Computed values

r²SCAN+rVV10 gives Pb2AuI7 (space group P-1) an inverse volume compressibility of 16.0 GPa.
r²SCAN predicts that Sr2Pd6BiP (space group Pmmn) has a modulus of the bismuth nuclear quadrupole coupling e²Qq/h of 321 MHz, a highest Bi NQR frequency of 50.1 MHz, an EFG Vzz (P) of -2.62 ×10²¹ V/m² and an electric field gradient asymmetry η at the phosphorus nucleus of 0.94.
r²SCAN predicts that RaFeIO6 (space group P312) has a modulus of the iodine nuclear quadrupole coupling e²Qq/h of 4.28 MHz, a highest I NQR frequency of 1.28 MHz, an EFG Vzz (O) of 13.2 ×10²¹ V/m², an electric field gradient asymmetry η at the oxygen nucleus of 0.20, a modulus of the oxygen nuclear quadrupole coupling e²Qq/h of 8.16 MHz and a highest O NQR frequency of 2.43 MHz.
r²SCAN gives Zn4Al3 (space group P-1) a real part ε1 of the complex permittivity for 633 nm light of -16 and an ε″(633 nm) of 19.